Simulation summary

bare ZrO₂(001) (monoclinic, rearranged, 8.4 HF adsorbed per nm²), 1.07 nm² cell | r2SCAN+rVV10 (remark: a rebuilt layer, which a real surface needn't reach; from a provisional projection) | average ICOHP of the H-O bonds for added H coordinated to 1 O: -9.21 eV | mean ICOBI per H–O bond, added H with 1 O neighbors: 0.75
orthorhombic NiSi in Pnma, point defect Cr_Si | r²SCAN | Cr Bader charge: 0.84 e | Cr magnetic moment: 3.36 μ_B | relaxation volume ΔV_rel: 2.8 Å^3 | closest Cr-Ni contact: 2.41 Å | closest Cr-Si contact: 2.66 Å
the aqueous cleavage of the Si-C bond of Si(OH)3-C2H5 (a cluster model of a low-k film, as made or after a plasma) by HF2⁻, 3 further explicit waters, etchant at 1 mol/L, associative path | LC-ωPBE-D3(BJ)/SMD//B3LYP-D4 (remark: this method missed its lab check) | ΔG‡ at 25 °C (maximum rise in G from the reactants or any prior minimum): 165.0 kJ mol⁻¹ | base-10 logarithm of the per-bond Eyring rate in s⁻¹ at 25 °C and an etchant concentration of 1 mol L⁻¹: -16.1
α-cristobalite SiO2(101) with 4.9 single silanols per nm², reaction In-O-H* + Sn(NMe2)4 → In-O-Sn(NMe2)3* + HNMe2 (next cycle's ligand exchange; following O-H* + InMe3 → O-InMe2* + CH4 and then O-InMe2* + H2O → O-InMe(OH)* + CH4 and then O-InMe(OH)* + H2O → O-In(OH)2* + CH4; the grafted In is bonded to one O and one OH of the surface), 1.63 nm² cell | r2SCAN+rVV10 (remark: the starting surface has a lower form; charges from the smooth valence density) | Bader partial charge q of the O reaction center in the transition state: -1.28 e | Bader partial charge q of the H reaction center in the transition state: 0.57 e | Bader partial charge q of the Sn reaction center in the transition state: 2.14 e | Bader partial charge q of the N reaction center in the transition state: -1.24 e
rutile SnO2 in P42/mnm, Mn on Sn's site, charge +1, spin 2, about C2v symmetry, nucleus: Sn with 6 O at 2.05 to 2.11 Å, 3.59 Å from the atom with the most spin, mean of 2 alike | r2SCAN on HSE06 geometries | spin density integrated over the atom's Voronoi cell: 0.002 electrons
ZnO, (S_O–Cu_Zn) defect complex, in its lowest form at each charge | r²SCAN (remark: not checked against measurements) | relaxation volume for q = +1, EF at the VBM: 11.9 Å^3 | charge-state +1 relaxation volume, Fermi level pinned to the conduction band edge: 13.5 Å^3 | strain derivative of the defect formation energy, dE_f/dε, for biaxial tension in the (001) plane, q = +1, EF at the VBM: -141 meV/% | strain derivative of the defect formation energy for uniaxial stress along [100] (tensile strain positive), charge state +1, EF at the VBM, minimum over defect orientations: -62 meV/% | maximum strain derivative of the defect formation energy over orientations, uniaxial tension along [100], charge state +1, Fermi level at the VBM: -25 meV/%
amorphous indium gallium oxide with an atomic In:Ga ratio of 1:5, O atom (bonded to 2 Ga; to 3 Ga without the defect; 1.44 Å from the defect) at interstitial H (charge +1; as a hydroxyl; nearest metals Ga at 2.3 Å, Ga at 2.6 Å, Ga at 2.8 Å, Ga at 2.8 Å and Ga at 2.8 Å) | r²SCAN (remark: such values missed their lab check; a learned potential made the glass; the sign means little, as η is near 1) | C_Q(¹⁷O): 5.36 MHz | electric-field-gradient (EFG) asymmetry η: 0.98
fluorinated α-Al2O3(0001), with 5.1 terminal F and 5.1 bridging F per nm², recoil ejection of O from the surface, kick along the outward normal to the O atom, which has 3 O-Al bonds to the surface and lies 2.37 Å below the highest atom, 1.37 nm² cell at 0 K | r2SCAN+rVV10 on r2SCAN geometries (remark: not checked against measurements) | unrelaxed removal energy of neutral O (all atoms fixed): 10.16 eV
HfZrO4 in Pc, interstitial O, net spin 0 μB at charge 0 and 1 μB at charge -1 | r²SCAN (remark: a lower electronic state was found; one charge is never the lowest (negative U); such values missed their lab check) | reorganization energy in charge state 0, from the optimized geometry of charge state -1: 2.11 eV | electron–phonon coupling strength (Huang–Rhys factor) in charge state 0, from the geometry of charge state -1: 37 | effective vibrational quantum ħΩ at charge 0 along the generalized coordinate Q between charge states 0 and -1: 54 meV | effective vibrational quantum ħΩ at charge -1 along the generalized coordinate Q between charge states 0 and -1: 40 meV
amorphous gallium zinc oxide with an atomic Ga:Zn ratio of 1:5, O atom (of a hydroxyl; neighbours Zn at 2.01 Å (which has 4 O), Zn at 2.04 Å (4 O), Zn at 2.24 Å (5 O); H at 0.987 Å; 0.99 Å from the defect) at interstitial H (charge -1; as a hydroxyl; nearest metals Zn at 2.3 Å, Zn at 2.3 Å, Ga at 2.4 Å, Zn at 2.4 Å and Zn at 2.6 Å) | r²SCAN (remark: such values missed their lab check; a learned potential made the glass; it may ionize in a larger cell; metals trap two of the electrons, and in HSE06 such forms are almost never as stable as charge +1) | C_Q(¹⁷O): -4.49 MHz | electric-field-gradient (EFG) asymmetry η: 0.85
amorphous indium zinc oxide with an atomic In:Zn ratio of 5:1, O atom (neighbours Zn at 2.08 Å (which has 4 O), In at 2.09 Å (5 O), In at 2.17 Å (5 O), In at 2.37 Å (6 O)), defect-free, quenched sample 1, 1 eV broadening, energy scale calibrated to ZnO's measured peak | LAK with a full core hole on r2SCAN geometries (remark: not checked against measurements; a learned potential made the glass) | O K-edge absorption cross section at the 1st of 3 peaks: 1.21 Mb | maximum cross-section σ_max of O K-edge absorption peak 2 of 3: 0.83 Mb | σ_abs at the 3rd of 3 O K-edge peaks: 0.36 Mb
β-Ga₂O₃ in C2/m, (Fe_Ga–Be_Ga) defect complex, in its lowest form at each charge | DD-r2SCAN (remark: not checked against measurements) | donor level (+/0) above Ev: 1.09 eV | pressure coefficient of ε(+1/0) − EV: 18 meV/GPa | shift per unit pressure of the (+1/0) trap depth measured from the conduction band edge, EC − ET: 27 meV/GPa
gas-phase silylation Ni(Me-amd)2 + Si2H6 → Ni(Me-amd)(SiH3) + SiH3N(C(CH3)(NCH3))(CH3), Me-amd: N,N'-dimethylacetamidinate | PBE0-D3(BJ)//ωB97X-D3(BJ) (remark: not checked against measurements; the saddle lies below the separated products; a far lower saddle may exist) | Δ‡H at 298 K (triplet PES, referenced to separated reactants): 36.0 kJ mol⁻¹
layered hexagonal AlN co-doped with 8.33 cat% Li and 16.7 cat% Ti, held flat, stress-free, one quasi-random Al36Ti8Li4N48 cell | r2SCAN+rVV10 | Bader charge of Al (average): 2.52 e | Bader charge of Ti (average): 2.06 e | Bader charge of Li (average): 0.87 e | Bader charge of N (average): -2.31 e
gaseous Zr2(NMe2)8 in the saturated vapor over solid Zr2(NMe2)8, molecular crystal, space group C2/c, 2 formula units per primitive cell, hypothetical packing copied from the Hf analogue | rev-vdW-DF2 (remark: this method missed its lab check on differences between like compounds; melting and decomposition are ignored; this method overstates metal-organics' vapor pressures, on average over tenfold; a very soft mode may overstate the entropy and pressure; this functional's sublimation energies depend on the pseudopotentials) | mole fraction in the saturated vapor at a total pressure of 1 Torr: 8.3e-11
CH₃C(C)CH₃* → CH₃C(C)CH₂* + H* on D0₂₃-ZrAl₃(110), Al-terminated | rev-vdW-DF2 (remark: not checked against measurements) | reaction energy at infinite separation of the adsorbed species: 0.17 eV